Simulation summary

orthorhombic Os2PrB2 (Fddd, #70) by r2SCAN → DOS at the Fermi level 0.36 per eV per atom